Simulation summary

We ran r2SCAN+rVV10 on SiMeCl3 adsorbed on bare TiN(100) (intact molecule, surface coverage 0.86 nm^-2) (remark: at best metastable, as a reacted form is lower in r2SCAN+rVV10) and found that its surface preparation energy (distortion to the adsorption geometry) is 0.89 eV, its adsorbate strain energy (distortion/interaction analysis) is 4.08 eV, its interaction energy (E_int) of the distorted fragments, adsorbate and surface is -6.75 eV and its nonlocal correlation contribution to the adsorption energy (dispersion) is -0.62 eV.
When gaseous HfH(NMe2)2 (name: bis(dimethylamido)hydridohafnium) is calculated with r2SCAN-D4//ωB97X-D3(BJ) (remark: not checked against measurements), the first vertical ionization energy is 5.99 eV, the adiabatic ionisation potential (AIP) is 5.79 eV, the adiabatic electron affinity is 0.01 eV and the anion vertical detachment energy is 0.23 eV.
When the reaction O-H* + Hf(NMe2)4 → O-Hf(NMe2)3* + HNMe2 (Hf(NMe2)4 = tetrakis(dimethylamido)hafnium) on OH-terminated amorphous HfO2 (6.7 OH nm⁻²) (1.19 nm² supercell, gas pressure 10 Pa) is calculated with transition-state theory on r2SCAN+rVV10 (remark: this method missed its lab check on sticking probabilities; a lower path may exist; includes a rearrangement of the surface; one patch of a glass that a learned potential made; with estimated vibrations), the Arrhenius activation energy at 250 °C, relative to the adsorbed state is 0.12 eV, the lg(A/s⁻¹) for the forward reaction of the adsorbed reactant, T = 250 °C is 12.0 and the log10 of the forward rate constant from the adsorbed state (s⁻¹) at 250 °C is 10.8.
We ran optB88-vdW//r2SCAN+rVV10 on an inhibitor layer of bis(dimethylamino)dimethylsilane (bound by SiMe2(NMe2)2 + H* → SiC4H12N* + C2H7N) on OH-terminated amorphous SiO2 (4.1 OH nm⁻²) (slab cell with a surface area of 1.45 nm²) (remark: r2SCAN+rVV10 missed its lab check on layers' densities and losses; one patch of a glass that a learned potential made; the slab has a lower form) and found that its reaction energy per added molecule from 0 to 0.7 per nm² is -1.56 eV, its reaction energy per added molecule from 0.7 to 1.4 per nm² is -0.88 eV, its reaction energy per added molecule from 1.4 to 2.1 per nm² is -1.31 eV and its reaction energy per added molecule from 2.1 to 2.8 per nm² is -0.64 eV.
When a layer of atomic carbon adsorbed on silicon-terminated TiSi(210) (cell axes ordered b < c < a) (lateral cell area: 0.97 nm²) is calculated with RPBE//rev-vdW-DF2 (remark: not checked against measurements; the surface itself rearranges; at best metastable in rev-vdW-DF2), the mean formation energy per adsorbate at 10.3 per nm², against CH4(g) and H2(g) is 2.59 eV.
We ran RPBE on a single Cu adatom at a B-type step on Cu(111) with Mg in every other edge site (remark: the adatom is metastable, as it's lower once it enters or rearranges the surface; the added element's arrangement is assumed) and found that its energy change on moving from the terrace to the foot of the step is -0.464 eV.
We ran rev-vdW-DF2//r2SCAN+rVV10 on the reaction Be (adatom) + In (top layer) → Be (top layer) + In (adatom) (an adatom's exchange into the top layer) on unpassivated clean InAs(110) surface (lateral cell area of 1.57 nm²) (remark: not checked against measurements) and found that its reaction energy is -1.62 eV.
When a C atom (in CO; bonded to O, and to Ni of the surface) of reacted COS (split into CO (on Ni) and S (on Al and Ni)) on clean NiAl(110) slab (adsorbed at an areal density of 1.08/nm²) is calculated with RPBE ΔSCF on r2SCAN+rVV10 geometries (remark: not checked against measurements; other products may be lower), the C 1s CLS with the bare substrate's work function added, vs. gaseous COS (C site bonded to O and S) is -4.41 eV.
We ran scalar-relativistic r2SCAN on a pair of neutral Cl and Ba atoms in vacuum (head-on approach along the lowest potential curve found, at the stated c.m. energy) (remark: not checked against measurements) and found that its distance of closest approach at 1 eV is 1.931 Å, its distance of closest approach at 3 eV is 1.860 Å, its distance of closest approach at 10 eV is 1.695 Å, its distance of closest approach at 30 eV is 1.458 Å, its distance of closest approach at 100 eV is 1.150 Å and its distance of closest approach at 300 eV is 0.857 Å.
We ran harmonic transition-state theory on rev-vdW-DF2 on the surface reaction CH3OH(ads) → CH2OH(ads) + H(ads) on Ru(0001) precovered with 1.3 ethylcyclopentadienyl groups per nm² (lateral cell area: 1.59 nm²) (remark: this method missed its lab check on clean surfaces' barriers) and found that its lg(k_fwd/s⁻¹) at 200 °C is 5.5, its lg(k_fwd/s⁻¹) at 300 °C is 6.6, its lg(k_fwd/s⁻¹) at 400 °C is 7.4 and its base-10 logarithm of the per-site reverse rate constant in s⁻¹ at 300 °C and unit coverages is 4.6.
When the point defect Mo_i in trigonal Te is calculated with DD-RSH-CAM (remark: a lower state may be missing; a charge may not be stable; this method missed its lab check), the max. stable charge state q is 2 e.
We ran r2SCAN+rVV10//rev-vdW-DF2 on the reaction MoCp(CO)2(NO)* → Mo(CO)2(NO)* + (Cp)* on Mo(110) precovered with 11.4 H per nm² (lateral cell area: 1.75 nm²) (remark: the same calculation in rev-vdW-DF2 missed its lab check on clean surfaces' barriers; DFT didn't follow the whole path; the clean surface's value is doubtful) and found that its E_TS(covered) − E_TS(clean), both relative to the gas phase is 2.52 eV.
When Ir(C2H4)2(acac) adsorbed on the Ir(111) surface (acac: acetylacetonate) is calculated with rev-vdW-DF2 (remark: this method missed its lab check on binding energies), the harmonic ΔG_ads at 200 °C, 10 Pa is -0.91 eV, the harmonic ΔG_ads at 300 °C, 10 Pa is -0.58 eV and the harmonic ΔG_ads at 400 °C, 10 Pa is -0.26 eV.
We ran harmonic transition-state theory on optB88-vdW//rev-vdW-DF2 on the reaction CH* → C* + H* on Si-terminated HfSi(210) (axes b < c < a) (remark: the same calculation in rev-vdW-DF2 missed its lab check on barriers) and found that its lg(k_fwd/s⁻¹) at 200 °C is -4.2, its lg(k_fwd/s⁻¹) at 300 °C is -1.2 and its lg(k_fwd/s⁻¹) at 400 °C is 0.9.
When Pd5HgAs (space group P4/mmm) (r2SCAN-optimized geometry) is calculated with LAK + Boltzmann transport with a constant relaxation time (remark: the same calculation in r2SCAN missed its lab check on Hall coefficients for a constant mean free path; a component's sign depends on the scattering that is assumed), the ordinary R_H (B ∥ a, B → 0, 295 K) is 0.774 ×10⁻¹⁰ m³/C, the low-field ordinary Hall coefficient R_H at 295 K for B ∥ c is -0.456 ×10⁻¹⁰ m³/C and the ordinary R_H at 295 K (low-field limit, directional average, negative if electron-like) is 0.364 ×10⁻¹⁰ m³/C.
We ran r2SCAN on the point defect Ti_i in ZrN (space group Fm-3m) and found that its Bader charge on Ti is 1.34 e, its local magnetic moment on Ti is 0.0 μ_B, its defect relaxation volume is 20.1 Å^3, its d_min(Ti-N) is 1.98 Å and its d_min(Ti-Zr) is 2.40 Å.
We ran r2SCAN+rVV10 on one Zn atom on unsupported monolayer h-BN with a four-atom pore (one N and its three neighbours missing) (adsorbed state, relaxed) and found that its Bader charge on the Zn atom is 1.21 e, its Hirshfeld magnetic moment of Zn is 0.08 μ_B, its net magnetic moment (spin) is 2 μ_B and its d_min(Zn–N) is 1.96 Å.
When La on Zr's site in HfZrO4 (space group Pc) (polar orthorhombic phase, Hf and Zr in alternate (001) planes, charge +2, spin 3/2, about C1 symmetry) is calculated with r2SCAN on HSE06 geometries (remark: a lower, rearranged state exists; the ground state is unsure; the defect's images may have set the spin's place), the total spin population on the Hf atoms is -0.04 electrons, the total spin population on the La atoms is 0.04 electrons, the total spin population on the O atoms is 3.06 electrons and the total spin population on the Zr atoms is -0.06 electrons.
We ran optB88-vdW//r2SCAN+rVV10 on the reaction O-H* + Mo(NMe2)4 → O-Mo(NMe2)3* + HNMe2 (Mo(NMe2)4 = tetrakis(dimethylamido)molybdenum) on OH-terminated amorphous Al2O3 (7.2 OH nm⁻²) (slab cell with a surface area of 1.11 nm²) (remark: not checked against measurements; a structure isn't fully relaxed; one patch of a glass that a learned potential made; the slab has a lower form) and found that its reaction energy with the products still adsorbed, referenced to the separated reactants is -1.56 eV and its energy of desorption of the volatile product is 0.68 eV.
We ran r2SCAN+rVV10 on wurtzite Al0.67Sc0.33N with Zn on 2.08% of the cation sites and O on 2.08% of the anion sites (fully relaxed, single Al31Sc16ZnN47O SQS) and found that its effective coordination number of Al is 4.0, its mean interatomic distance from Al to its bonded neighbors is 1.905 Å, its effective coordination number of Sc is 4.0, its mean interatomic distance from Sc to its bonded neighbors is 2.073 Å, its effective coordination number of Zn is 3.9 and its mean interatomic distance from Zn to its bonded neighbors is 2.039 Å.
When a Hf atom (bonded to 5 O at 1.97 to 2.21 Å and 1 Sb at 3.34 Å; bonded to the added Sb; 2.4 Å into the amorphous HfO2 from the interface) at a Si dangling bond (backed by three Si) with Sb in place of the Si (charge 0; 0.3 Å into the Si from the interface) in a stack of HfO2 on (001) silicon is calculated with HSE06 ΔSCF (remark: atoms' shifts narrowly missed their lab check; one small model of the interface; the frozen core made Hf's shifts 21% too large in test molecules), the Hf 4f core-level shift (CLS) referenced to the same atom in the defect-free cell is -0.18 eV.
We ran a collision-limit estimate on ωB97M(2)//PBE0-D3(BJ) on the gas-phase reaction SbCl3(py) → SbCl3 + pyridine (py: pyridine) (remark: not checked against measurements) and found that its log₁₀ of the upper-bound high-pressure-limit rate coefficient in s⁻¹ at 200 °C is 12.5.
We ran r2SCAN ΔSCF on r2SCAN+rVV10 geometries on a C atom (in C5H13AlO; bonded to H, O and 2 C) of reacted AlMe2(OiPr) (inserted into a surface Ge-Si bond) on dimerized (100) surface of Si0.5Ge0.5 with (2×1) periodicity and one hydrogen atom adsorbed on each dimer atom (adsorbed at an areal density of 0.82/nm²) (remark: its lab check passed, but had no case like this; one random arrangement of the alloy; other products may be lower; less sure, as electrons probably drifted into a level that the hole pulls down) and found that its C 1s core-electron binding energy (CEBE) from the adsorbate-free substrate's vacuum level on a scale anchored to one measured line is 291.83 eV.
We ran harmonic transition-state theory on rev-vdW-DF2 on the reaction AlH(N(CH3)2)* → Al(N(CH3)2)* + H* on Al-terminated Al3Ti(110) (remark: this method missed its lab check on barriers) and found that its lg(k_fwd/s⁻¹) at 200 °C is 5.4, its lg(k_fwd/s⁻¹) at 300 °C is 6.7, its lg(k_fwd/s⁻¹) at 400 °C is 7.6 and its base-10 logarithm of the per-site reverse rate constant in s⁻¹ at 300 °C and unit coverages is 11.2.